- free-standing Hf0.5Zr0.5O2 slab (parent phase: antipolar orthorhombic Pbca, orientation: (210), cation layers: 8), indices defined for lattice constants 10.0, 5.2, 5.1 Å, hafnium and zirconium occupying alternate planes, double-sided adsorption with 6 H2O per side in a 73 Å² cell: r²SCAN+rVV10 (remark: not checked against measurements; sensitive to the arrangement of H) average bond length d_avg in cation layer 7 counted from the side where the vacuum level is higher 2.140 Å, average bond length d_avg in cation layer 8 counted from the side where the vacuum level is higher 2.137 Å
- a free-standing (10-10) film of 8 cation layers cut from hexagonal (P-3m1) La2O3, indexed on a 3.9 × 3.9 × 6.1 Å cell, bare: r²SCAN+rVV10 (remark: not checked against measurements) average bond length d_avg in cation layer 7 counted from the side where the vacuum level is higher 2.447 Å, average bond length d_avg in cation layer 8 counted from the side where the vacuum level is higher 2.383 Å
- free-standing HfO2 slab (parent phase: polar orthorhombic Pca21, orientation: (111), cation layers: 10), polar axis [001], positive face: F⁻ added, negative face: O → F, 1 each per 45 Å²: r²SCAN+rVV10 (remark: not checked against measurements) avg. bond length (cation layer no. 7 from the +P surface) 2.131 Å, avg. bond length (cation layer no. 8 from the +P surface) 2.130 Å, avg. bond length (cation layer no. 9 from the +P surface) 2.130 Å, avg. bond length (cation layer no. 10 from the +P surface) 2.105 Å